Simulation summary

- a free-standing (101) film of 8 cation layers cut from polar orthorhombic (Pca21) HfO2, polar axis c, in-plane lattice relaxed, with areas as cut, with 1 × (OH⁻ added on the positive face and H⁺ added on the negative face) per 36 Å² cell: r2SCAN+rVV10 (remark: not checked against measurements) mean QTAIM charge of the cations in cation plane 7 from the surface at the positive end of the polarization 2.65 e, mean QTAIM charge of the cations in cation plane 8 from the surface at the positive end of the polarization 2.60 e
- a free-standing (101) film of 8 cation layers cut from polar orthorhombic (Pca21) ZrO2, polar axis c, at +1.5% biaxial strain, with 1 × (OH⁻ added on the positive face and H⁺ added on the negative face) per 38 Å² cell: r2SCAN+rVV10 (remark: not checked against measurements) mean QTAIM charge of the cations in cation plane 7 from the surface at the positive end of the polarization 2.68 e, mean QTAIM charge of the cations in cation plane 8 from the surface at the positive end of the polarization 2.61 e
- isolated slab with 7 metal-atom layers built from bulk P21/c Hf0.5Zr0.5O2 in the (100) orientation, Hf and Zr alternating from plane to plane, clean and uncapped: r2SCAN+rVV10 (remark: not checked against measurements) average net cation charge from Bader analysis in cation layer 7, counted from the termination with the higher vacuum level 2.58 e